ScNb2Si [P4/mmm] was studied in PBEsol (remark: doubtful: the cell is unstable against strain in DFT), where its elastic constant C11 equals 164.7 GPa, its elastic constant C12 equals 194.4 GPa, its elastic constant C13 equals 87.77 GPa, its elastic constant C33 equals 237.2 GPa and its elastic constant C44 equals 63.42 GPa.
Within PBEsol+SOC, CoNiTe2O2 [P4mm, #99] is found to have a magnetic moment of 0.12 μB per atom.
SrMgC2O6 [R-3] (+2% biaxial strain in the (0001) plane, other dimensions held) was studied in HISS+SOC, where its theoretical smallest direct gap equals 8.249 eV.
Within r²SCAN+D3(BJ)-ATM, ordered Cs0.5K0.5CdAs0.5P0.5 [C2/m, #12] is found to have a hole mass (harmonic mean over directions) of 0.103 m_e and an energy of mixing from CsKCd2P2 and CsKCd2As2 in the P-3m1 structure of 1.307 meV/atom.